Formula, Method, Remark, Pressure [GPa]
"amorphous Si0.634B0.085N0.28:H (18 at.% H, 2.011 g/cc)", r2SCAN+rVV10, a learned potential made the glass, -1.7
amorphous SiC9 (3.299 g/cc), r2SCAN+rVV10, a learned potential made the glass; the glass is under strong stress, 12.5